r2SCAN run on m-HfO2, Sc(Hf)-S(O), -1 charge state, on the oxygen site with 3 hafnium neighbors between 2.04 and 2.14 Å (remark: such values missed their lab check) finished: initial-state O 1s core-level shift (CLS, binding-energy scale) from pristine bulk for one atom in the shell 3.4 Å from the defect center, higher in value of the shell's 2 site classes = -0.15 eV, initial-state O 1s core-level binding energy shift relative to the pristine crystal for an atom 3.5 Å from the defect center = -0.27 eV, initial-state O 1s core-level binding energy shift relative to the pristine crystal for an atom 3.8 Å from the defect center = -0.17 eV, initial-state O 1s core-level binding energy shift relative to the pristine crystal for an atom 3.9 Å from the defect center = -0.30 eV, initial-state O 1s core-level binding energy shift relative to the pristine crystal for an atom 4.8 Å from the defect center = -0.30 eV